* wz-AlN with a cation-site Sc concentration of 41.7%, (0001) film, -3% epitaxial strain, one Al28Sc20N48 SQS supercell: r²SCAN+rVV10 (remark: not checked against measurements) static dielectric tensor component ε_11 = ε_22 at constant strain (3 ∥ c) 9.57, clamped static relative permittivity along the c axis 11.74
* a-InGaZnO4 (cooling rate 270 K/ps), Ga atom (bonded to 4 O at 1.83 to 1.84 Å), defect-free, melt-quenched sample 2: r²SCAN with semicore states (remark: such values missed their lab check; a learned potential made the glass; the sign means little, as η is near 1) ⁷¹Ga C_Q 14.1 MHz
* OH-terminated amorphous TiO2 (4.1 OH nm⁻²), reaction butanal → C4H7O* + H* (as an enolate), 1.46 nm² of surface per supercell: optB88-vdW//r²SCAN+rVV10 (remark: not checked against measurements; one patch of a glass that a learned potential made) reaction energy with the products still adsorbed and the surface annealed, referenced to the separated reactants -0.61 eV
* fluorite-type cobalt disilicide in Fm-3m, vacancy-mediated Ge diffusion on the Si sublattice, path: the lowest for long-range travel: DFT (PBEsol) (remark: a rival form or path lies close; not checked against measurements) energy barrier to migration with the cell volume changed hydrostatically by -1.5% 1.746 eV, energy barrier to migration with the cell volume changed hydrostatically by +1.5% 1.666 eV, migration energy at -2% biaxial strain in the (001) plane for the most favorable orientation 1.604 eV, migration energy at +2% biaxial strain in the (001) plane for the most favorable orientation 1.502 eV, E_m under [100] uniaxial stress at -1% strain (most favourable orientation) 1.665 eV, E_m under [100] uniaxial stress at +1% strain (most favourable orientation) 1.667 eV
* MnP-type nickel monosilicide in Pnma, As(Si): RPBE (remark: not checked against measurements) defect relaxation volume 4.0 Å³, formation energy sensitivity to equibiaxial tensile strain in the (001) plane, ∂E_form/∂ε -58 meV/%, slope of defect formation energy vs. axial tensile strain, uniaxial stress in the [100] direction -7 meV/%
* dried a-SiO2 with strained, exposed Si sites and 1.4 free OH/nm², reaction O-H* + Ru(tmm)(CO)3 → O-Ru(CO)3(tmm·H)* (Ru(tmm)(CO)3 = tricarbonyl(trimethylenemethane)ruthenium), 1.45 nm² surface unit cell, gas-phase pressure of 10 Pa: transition-state theory on optB88-vdW//r²SCAN+rVV10 (remark: r2SCAN+rVV10 missed its lab check on sticking probabilities; a lower path may exist; one patch of a glass that a learned potential made; the saddle covers only part of the step; the saddle may be that of another motion; the slab has a lower form) Arrhenius E_a of the reaction from the adsorbed state at 250 °C 0.78 eV, base-10 logarithm of the unimolecular rate constant from the adsorbed state in s⁻¹ at 250 °C 5.1, log k_b (base 10, backward reaction, s⁻¹) at 250 °C 3.6, log10 of the one-way (forward) rate per site in s⁻¹ at 250 °C, with no reverse reaction -0.9
* (0001)-oriented β-Si3N4 with 6.0 NH2 and 6.0 NH surface species per nm², band of the symmetric C-H stretch of CH3 bonded to C (3 modes per cell) at the reacting site after the step N-H* + Hf(NEtMe)4 → N-Hf(NEtMe)3* + HNEtMe, computational cell 1.5 nm² in area: rev-vdW-DF2 (remark: the product may have lower forms) average interatomic distance in the bonds that stretch 1.103 angstrom
* bare alpha-Al2O3 (0001), C atom (bonded to 3 H and Al, and to Al of the surface; one of 3 alike) of intact adsorbed AlMe3, adsorbed at an areal density of 0.73/nm²: HSE06 ΔSCF on r²SCAN+rVV10 geometries (remark: not checked against measurements; at best metastable, as a reacted form is lower) C 1s XPS chemical shift vs. gas-phase Al(CH3)3 (its C bonded to 3 H and Al) 0.12 eV
* surface reaction Rh(CH3)(CO)2_ads → Rh(CO)2_ads + CH3_ads at the Al/Rh-terminated (110) surface of RhAl: RPBE//rev-vdW-DF2 (remark: this method puts whole depositions too far uphill) ΔE_r (each adsorbed species calculated separately) -0.30 eV
* β-gallium oxide, H(i), in the lowest-energy configuration along its migration path: DFT (r2SCAN) (remark: not checked against measurements) lowest eigenvalue of the elastic dipole tensor in charge state +1, with the Fermi level at the VBM (positive for lattice expansion) 2.4 eV, intermediate principal value of the elastic dipole tensor (positive = expansive) for charge state +1, Fermi level at the VBM 2.5 eV, maximum eigenvalue of the elastic dipole tensor P_ij for q = +1 and E_F = E_VBM (positive = expansive) 4.2 eV
* surface dissociation step AlClI* + * → AlCl* + I* on Al/Sc-terminated Al3Sc(111): rev-vdW-DF2 (remark: this method puts whole depositions too far uphill) ΔE_r (each adsorbed species calculated separately) -0.23 eV
* gaseous [NbCl5]2, name: niobium pentachloride dimer: ωB97M-V without VV10//ωB97X-D3(BJ) μ_tot 0.00 D
* monolayer of MoS2, one impact of a neutral 5 eV H atom, incident along the normal, on a line that passes 1.44 Å from S at the top and 1.89 Å from S at the top, slab at 0 K, depths below the host's highest atom, negative above it: r²SCAN molecular dynamics (remark: one trajectory, not a mean) distance from the impinging particle to its closest neighbor after 0.3 fs of simulation time 3.02 angstrom, distance from the impinging particle to its closest neighbor after 2.3 fs of simulation time 2.49 angstrom, distance from the impinging particle to its closest neighbor after 4.3 fs of simulation time 2.00 angstrom, distance from the impinging particle to its closest neighbor after 6.3 fs of simulation time 1.62 angstrom, distance from the impinging particle to its closest neighbor after 8.3 fs of simulation time 1.39 angstrom, distance from the impinging particle to its closest neighbor after 10.5 fs of simulation time 1.44 angstrom
* Nb (niobium), at the r2SCAN equilibrium geometry: HSE06 + Boltzmann transport with a constant mean free path (remark: the same calculation in r2SCAN missed its lab check) apparent carrier concentration from the magnitude of the mean Hall coefficient at 295 K 6.60 ×10²² cm⁻³, μ_H/λ at 295 K (mean free path λ in nm) 2.34 cm2/V·s
* clean molybdenum (110) surface, reaction Hthd → thd* + H* (by O-H scission; Hthd = 2,2,6,6-tetramethyl-3,5-heptanedione (enol)), 1.54 nm² of surface per supercell: RPBE//r²SCAN+rVV10 (remark: not checked against measurements) reaction energy before product desorption, relative to the separated reactants -1.18 eV
* aqueous conversion of [Zr(NO3)(OH)3(H2O)2] (distorted octahedral, singlet, ligand bound by 1 O) to [Zr(NO3)(OH)3(H2O)] (octahedral, singlet, ligand bound by 2 O), balanced by liquid water; ligand, in any protonation state: nitrate: r²SCAN-D4/SMD//B3LYP-D4 with no outer waters (remark: not checked against measurements) standard Gibbs energy change at 25 °C 1.2 kJ/mol
* bare monoclinic HfO2(-111), ordered monolayer of the thiol C10H5F17S (R-SH → RS* + H*, R = 1H,1H,2H,2H-perfluorodecyl, H* on a surface anion), 3.44 molecules per nm², 3 per cell: optB88-vdW on rev-vdW-DF2 geometries (remark: this kind of calculation missed its lab check; such changes were mostly too negative; protons moved, so the layer isn't quite the equation's product) WF shift vs. uncoated substrate (flat-band vacuum-level step) 0.08 eV
* neutral Kr atom interacting with a neutral Ru atom in vacuum, lowest-energy state found, separate α and β spatial orbitals: scalar-relativistic r²SCAN (remark: the basis may hold a barely bound electron too tightly; spin-contaminated, so the true ground state's may differ) number of excess majority-spin electrons at a distance of 0.35 Å 0.00
* near-interface Ga dangling bond backed by three N, SiO2 on the polar faces of Al0.25Ga0.75N, 0.6 Å into the Al0.25Ga0.75N from interface 1, the metal face, (0001), of Al0.25Ga0.75N against SiO2, total charge 0, reaction: Ga• + HCl → Ga-Cl + H: LC-ωPBE (remark: one path at one site in one model; the released atom ends up bonded, not free; an end point may not be fully relaxed; may include a change elsewhere in the stack; more than one step, with one saddle converged; not checked against measurements) ΔE_TS vs. DB⁰ + HCl(g) 0.94 eV
* bare TiN(100), reaction Hf(NEtMe)4 → C12H31HfN4* + H* (by C-H scission, with the H going to the surface's N; Hf(NEtMe)4 = tetrakis(ethylmethylamido)hafnium), 1.16 nm² cell: rev-vdW-DF2//r²SCAN+rVV10 (remark: not checked against measurements) reaction energy before product desorption, relative to the separated reactants -1.19 eV
* the reaction Si2H6* → SiH3SiH2* + H* on Ir(111) precovered with 3.1 acac per nm², 1.61 nm² cell, acac: acetylacetonate: optB88-vdW//rev-vdW-DF2 (remark: the same calculation in rev-vdW-DF2 missed its lab check on clean surfaces' barriers; the layer rearranges into a lower form than its reference; the layer rearranges into a higher form than its reference, and a lower one may exist; the layer has a lower arrangement that the search missed; the barrier may be too high, as the path starts above the reactants' lowest state; the search may have missed a lower arrangement of the layer; the saddle is mainly another motion than the bond's breaking) reverse activation energy relative to the separately adsorbed products 1.79 eV
* Sr2TiO4 in the Ruddlesden-Popper structure with lanthanum on strontium sites and aluminum on titanium sites (1 La and 1 Al in 4 formula units), lowest arrangement found, stress-free, space group Pmm2, the ideal Ruddlesden-Popper cell's axes a ≤ b, single domain at 0 K and fixed strain: DFT (PBEsol) (remark: the same calculation in r2SCAN+rVV10 missed its lab check; a very soft mode makes the permittivity uncertain along one axis) ⟨ε_s⟩ 61.7, total (electronic + ionic) dielectric constant along a 82.1, ε_b(0) 82.1, static relative permittivity along the c axis 20.7
* dissociative electron capture by gaseous CFBr2I to give CFBrI + Br⁻: ωB97M-V//ωB97X-D3(BJ) (remark: not checked against measurements) thermodynamic threshold energy at 0 K -0.78 eV
* vacant O site in amorphous In–Ga–Zn oxide (In:Ga:Zn = 10:1:1), site-averaged (3 sites), O site coordinated by 3 In + 1 Zn: hybrid DFT (HSE06) (remark: a learned potential made the glass; not checked against measurements) E_m,min for one vacancy hop, q = +2 0.74 eV
* reaction Ru(acac)* + O* → Ru(CH3C(O)CHC(CH2)O)* + OH* on Ru(10-15), acac: acetylacetonate: r²SCAN+rVV10//rev-vdW-DF2 (remark: this method puts whole depositions too far uphill) ΔE_r (each adsorbed species calculated separately) -0.35 eV
* adlayer of Me-amd on Al/Co-terminated CoAl(110), 1.6 nm² cell, Me-amd: N,N'-dimethylacetamidinate: r²SCAN+rVV10//rev-vdW-DF2 (remark: not checked against measurements; at best metastable in rev-vdW-DF2; a forced packing, past saturation; the program warned about an electronic state; the slab's lower magnetic state isn't used) ΔE_f per adsorbate at θ = 5.0 nm⁻² (ref. CH4(g), NH3(g), H2(g)) 5.17 eV
* gas-phase reaction TeH → Te + H: r²SCAN-D4//PBE0-D3(BJ) (remark: spin-orbit coupling is treated only roughly) bond dissociation enthalpy (BDE) at 298 K 274.4 kJ/mol
* BePd3 in Cmcm, structure optimized with r2SCAN, axes chosen so that b > c > a: LAK + Boltzmann transport with a constant mean free path (remark: the same calculation in r2SCAN missed its lab check) initial slope dρ_H/dB of the ordinary Hall resistivity for B ∥ a at 295 K (negative if electron-like) -1.91 ×10⁻¹⁰ m³/C, ordinary Hall coefficient for B ∥ b and ω_cτ ≪ 1 at 295 K (R_H < 0 for electrons) -1.87 ×10⁻¹⁰ m³/C, low-field ordinary Hall coeff. (295 K, B ∥ c, n-type negative) -1.34 ×10⁻¹⁰ m³/C, directional mean of the ordinary Hall coefficient for ω_cτ ≪ 1 at 295 K (R_H < 0 for electrons) -1.71 ×10⁻¹⁰ m³/C
* ScCu2 in I4/mmm: DFT (r2SCAN) (remark: not checked against measurements) specific Sharvin conductance, (001) plane 0.470 ×10¹⁵ S/m², specific Sharvin conductance, (100) plane 0.533 ×10¹⁵ S/m², specific Sharvin conductance, (110) plane 0.574 ×10¹⁵ S/m², specific Sharvin conductance, (101) plane 0.538 ×10¹⁵ S/m², specific Sharvin conductance, (111) plane 0.568 ×10¹⁵ S/m², mean ballistic G/A, averaged over all planes 0.537 ×10¹⁵ S/m²
* the gas-phase reaction Co(MeCp)(chd) + H2 → CoH(chd) + MeCpH, chd: 1,3-cyclohexadiene: ωB97M(2)//PBE0-D3(BJ) (remark: not checked against measurements; far from the other functionals) reaction enthalpy at 298 K 401.0 kJ/mol
* a-InGaZnO (In:Ga:Zn = 4:2:3), O atom (bonded to 3 In and 1 Zn; 2.73 Å from the defect) at an O vacancy holding one H (charge -1; as H on metal; the missing O was bonded to 2 In and 1 Ga; nearest metals In at 1.9 Å, In at 2.1 Å, Ga at 2.9 Å, In at 3.1 Å and Ga at 3.2 Å): DFT (r2SCAN) (remark: not checked against measurements; a learned potential made the glass; it may ionize in a larger cell; metals trap two of the electrons, and in HSE06 such forms are almost never as stable as charge +1; includes a lasting rearrangement of the glass; without the cell's charged background, about 0.2 eV higher per unit of positive charge; with the core hole its sign may differ) initial-state O 1s binding energy relative to the average for oxygen in the defect-free film 0.20 eV, O 1s binding energy shift without final-state effects, relative to the same atom in the absence of the defect -0.04 eV
* gas-phase reaction HCl + Si(NH2)4 → NH3 + SiCl(NH2)3, second reactant: a molecular model of an amino group; surface modeled: silicon nitride: PW6B95-D3(BJ)//ωB97X-D3(BJ) (remark: not checked against measurements) enthalpy of reaction at 298 K -43.7 kJ/mol